Calculated properties

bare GaAs(110), etch step HF(g) → F (on 1 Ga) + H (on 1 As) (HF splitting its H-F bond, starting over Ga and As), 1.35 nm² cell | HSE06-D3(BJ)//r²SCAN+rVV10 (remark: not checked against measurements) | forward barrier from the adsorbed state: 0.43 eV | saddle-point energy relative to the separated-reactant asymptote: -0.06 eV | reverse activation energy: 0.49 eV
AlN(10-10) with each surface Al terminated by one F and each surface N by one H, etch step *AlF + *NH + HF(g) → *AlF-F + *NH-H (HF splitting its H-F bond over AlF and NH), A_cell = 0.93 nm² | RPBE//r²SCAN+rVV10 (remark: not checked against measurements) | forward barrier from the adsorbed state: 1.91 eV | saddle-point energy relative to the separated-reactant asymptote: 1.76 eV | reverse activation energy: 0.25 eV
amorphous TiO2 with 4.1 OH/nm², reaction MoF6 → MoF5* + F*, in-plane cell area 1.46 nm² | r²SCAN+rVV10 (remark: this method missed its lab check on barriers; a lower path may exist; one patch of a glass that a learned potential made) | activation energy E_a referenced to the adsorbed state: 0.56 eV | ΔE‡ relative to the separated reactants: -0.49 eV
bare TiN(100), reaction [C6H6N]* + Mo(C6H6)2 → [C6H6N]Mo(C6H6)* + C6H6 at a full inhibitor layer of aniline (bound by aniline → C6H6N* + ½ H2; 4.5 per nm²), less one molecule per cell,, 1.78 nm² cell | rev-vdW-DF2//r²SCAN+rVV10 (remark: not checked against measurements; an unconfirmed saddle; other bonds change too) | activation energy E_a referenced to the adsorbed state: 1.96 eV
clean ruthenium (0001) surface, reaction CCTBA → C12H9Co2O6* + H* (by C-H scission; CCTBA = dicobalt hexacarbonyl tert-butylacetylene), in-plane cell area 1.01 nm² | optB88-vdW//r²SCAN+rVV10 (remark: r2SCAN+rVV10 missed its lab check on barriers; the adsorbed molecule has a nearly broken bond) | activation energy E_a referenced to the adsorbed state: 0.24 eV
amorphous Al2O3 with 7.2 OH/nm², reaction benzaldehyde → benzaldehyde* (bound by its C and its O), in-plane cell area 1.11 nm² | rev-vdW-DF2//r²SCAN+rVV10 (remark: r2SCAN+rVV10 missed its lab check on barriers; one patch of a glass that a learned potential made; the slab has a lower form) | activation energy E_a referenced to the adsorbed state: 0.97 eV | ΔE‡ relative to the separated reactants: -0.11 eV
bare amorphous HfO2, reaction HfCl4 → HfCl3* + Cl*, 1.19 nm² cell | rev-vdW-DF2//r²SCAN+rVV10 (remark: r2SCAN+rVV10 missed its lab check on barriers; an unconfirmed saddle; one patch of a glass that a learned potential made; other bonds change too; the adsorbed molecule has a nearly broken bond) | activation energy E_a referenced to the adsorbed state: 0.03 eV
bare Mo(110), reaction iPrOH → C3H7O* + H* (by C-H scission; iPrOH = isopropanol), 1.12 nm² cell | rev-vdW-DF2//r²SCAN+rVV10 (remark: r2SCAN+rVV10 missed its lab check on barriers) | activation energy E_a referenced to the adsorbed state: 0.69 eV | ΔE‡ relative to the separated reactants: -0.34 eV
H-passivated Ge(110), reaction GeCl2(g) + H* → GeHCl2* (insertion in a surface bond) at a surface Ge atom, in-plane supercell area 1.36 nm² | ωB97M-V//r²SCAN+rVV10 (remark: not checked against measurements) | E_a (relative to the adsorbed state): 1.31 eV | ΔE_TS with reactants at infinite separation as reference: 0.83 eV | reverse activation energy: 1.83 eV
amorphous SiOCN containing 11 atomic percent hydrogen (modeled as Si40O40N18C10H14), reaction Si-O + HF → Si-F + H-O of one molecule with one Si-O bond, for the bond that gave the lowest TS in the search | r²SCAN+rVV10 (remark: barely checked against measurements; the glass is a bond-switching model; probably about 0.2 eV too low, to judge by coupled cluster on molecules) | activation energy E_a from the lowest-energy pre-reaction state at the bond: 0.71 eV
clean tungsten (110) surface, reaction [C2H3O2]* + WCl5 → Cl* + [C2H3O2]WCl4* at a full inhibitor layer of acetic acid (bound by AcOH → C2H3O2* + ½ H2; 7.4 per nm²), in-plane cell area 1.48 nm² | r²SCAN+rVV10 (remark: not checked against measurements; from a constrained structure, not a true saddle; the adsorbed precursor is ionized, so this holds only at about one per cell) | activation energy E_a referenced to the adsorbed state: 4.00 eV
α-quartz SiO2(10-10) with 7.6 vicinal silanols per nm², reaction O-H* + SiMe3(NMe2) → O-SiMe3* + HNMe2 (first ligand exchange), in-plane supercell area 1.31 nm² | ωB97M-V//r²SCAN+rVV10 (remark: r2SCAN+rVV10 missed its lab check on barriers; a barrierless path may exist; a higher saddle may lie on the way; a lower path may exist; the saddle covers only a later part of the step) | ΔE‡ (from the start of the path): 0.81 eV | ΔE_TS with reactants at infinite separation as reference: -0.15 eV
otherwise H-passivated 4H-SiC(0001), reaction C3H8(g) → CH(CH3)2* + H* (dissociative adsorption) at two neighbouring top atoms (bare Si and bare Si), in-plane supercell area 0.98 nm² | RPBE//r²SCAN+rVV10 (remark: r2SCAN+rVV10 missed its lab check on barriers; a higher saddle may lie on the way; a spin crossing wasn't calculated) | E_a (relative to the adsorbed state): 1.26 eV | reverse activation energy: 2.72 eV | overall reaction barrier, maximum energy rise from any state to a subsequent state: 1.39 eV
Si(100)(2×1)-Cl, one Cl atop each dimer atom, etch step (*Ge)(*Si)SiCl2 + HCl(g) → (*Si)SiCl3 + *GeH (HCl breaking the Si-Ge back bond; once the site has reacted with 1 Cl2; Ge in place of one of the site's Si neighbours), 1.18 nm² slab cell | rev-vdW-DF2//r²SCAN+rVV10 (remark: r2SCAN+rVV10 missed its lab check on barriers; includes the strain of a crowded layer) | activation energy E_a, referenced to the adsorbed state: 1.30 eV | saddle-point energy relative to the separated reactants: 1.23 eV | reverse activation energy: 1.94 eV | overall activation energy, taken as the largest climb from any state to a later one: 1.30 eV
otherwise clean Si(001)-(2×1) with one Ge substituent in the nearest equivalent top site unbonded to the site, reaction BH2* → BH* + H* (decomposition of an adsorbed fragment; the group's H moves to a surface Si atom that is three or more bonds from its site, and its B atom bonds to a surface Si atom that is two bonds from its site) at the two atoms of one dimer (Si-BH2 and Si-H), in-plane supercell area 2.36 nm² | r²SCAN+rVV10 (remark: this method missed its lab check on barriers; a bare dimer is flat rather than buckled in some state; a spin crossing wasn't calculated; a structure isn't fully relaxed; the surface rearranged as it relaxed) | barrier height: 1.77 eV | reverse activation energy: 2.38 eV
amorphous Si3N4 film surface with NH2 and NH site densities of 4.3 and 4.3 nm⁻², respectively, reaction NH2* + APTES → C9H22NO3Si* + NH3 (APTES = (3-aminopropyl)triethoxysilane), in-plane cell area 1.16 nm² | HSE06-D3(BJ)//r²SCAN+rVV10 (remark: r2SCAN+rVV10 missed its lab check on barriers; crowded by its periodic images; its edge-sharing tetrahedra may be unusually reactive; one patch of a glass that a learned potential made; the slab has a lower form) | activation energy E_a referenced to the adsorbed state: 1.75 eV | ΔE‡ relative to the separated reactants: 0.30 eV
amorphous Ta2O5 with 4.7 OH/nm², reaction Mo(cht)(CO)3 → Mo(cht)(CO)2* + CO (Mo(cht)(CO)3 = tricarbonyl(cycloheptatriene)molybdenum), in-plane cell area 1.27 nm² | rev-vdW-DF2//r²SCAN+rVV10 (remark: r2SCAN+rVV10 missed its lab check on barriers; one patch of a glass that a learned potential made; other bonds change too; the slab has a lower form) | activation energy E_a referenced to the adsorbed state: 1.66 eV | ΔE‡ relative to the separated reactants: 0.44 eV
Cl-covered Si(001)-2×1, strained by −1.5% in its plane, reaction Sn (second layer) + Si (top layer) → Sn (top layer) + Si (second layer) (direct exchange between the top two layers; the two bonded atoms swap places directly, with no adatom or vacancy to help), in-plane supercell area 2.29 nm² | HSE06-D3(BJ)//r²SCAN+rVV10 (remark: not checked against measurements) | barrier height: 3.10 eV | reverse activation energy: 3.12 eV | overall reaction barrier, maximum energy rise from any state to a subsequent state: 3.10 eV